Simulation summary

Ca2Cu6P5 (space group I4/mmm) | DFT-r2SCAN | ρ 5.27 g/cm³ | formation energy ΔEcp relative to the most competing phases 1 meV per atom | cohesion energy 3.98 eV atom⁻¹ | density of states at the Fermi energy 0.17 per eV per atom
cassiterite (SnO₂) | DFT-r2SCAN | ρ 6.90 g/cm³ | formation energy ΔEcp relative to the most competing phases -514 meV per atom | cohesion energy 4.85 eV atom⁻¹; vs experiment: density 6.95 g/cm³ (298 K), cohesive energy 1381.1 kJ/mol, or 4.7714 eV per atom (atomisation enthalpy at 298 K)